Simulation summary

We ran PBEsol ΔSCF on r2SCAN+rVV10 geometries on a surface Al atom (bonded to 11 Al, and to Zn of the adsorbate; 2.3 Å below the adsorbate-free surface's top heavy atom; one of 2 alike) beside the adsorbed product of the step ZnEt* → Zn* + Et* (earlier: ZnEt2 dissociates at its bond to Et) on clean Al(111) (adsorbed at an areal density of 0.91/nm²) (remark: its lab check passed, but had no case like this; the product may have lower forms) and found that its core-level Al 2p3/2 binding energy (from the Fermi level, calibrated to one measured line) is 72.68 eV and its core-level Al 2p3/2 binding-energy shift (relative to the substrate's own line) is 0.04 eV.
We ran r2SCAN ΔSCF on r2SCAN+rVV10 geometries on an Al atom (in C6H14AlO2; bonded to 2 O, and to 3 O of the surface) of the adsorbed product of the step O-H* + Al(OiPr)3 → O-Al(OiPr)2* + iPrOH on surface-hydroxylated (0001) α-Al2O3 (areal density of bridging OH = 15.3 nm⁻²) (adsorbed at an areal density of 0.73/nm²) (remark: its lab check passed, but had no case like this; its calibration, in a metal, may not carry over; the product may have lower forms) and found that its core-level Al 2p3/2 binding energy (from the vacuum level of the adsorbate-free surface, calibrated to one measured line) is 77.89 eV.